[r2SCAN+rVV10] slab model of the tetragonal ZrO2 (112) surface (P42/nmc, free-standing, 4 cation layers), hkl relative to a 3.6 Å × 3.6 Å × 5.2 Å cell, unpassivated (remark: not checked against measurements; the film left that phase as it relaxed, and what it became depends on the search): excess stress per surface in the direction of the 5.08 Å cell edge (positive values tensile) = -6.36 N/m, excess stress per surface transverse to the 5.08 Å cell edge (positive values tensile) = 7.46 N/m, excess shear stress per face along the 5.08 Å cell edge (absolute value) = 0.03 N/m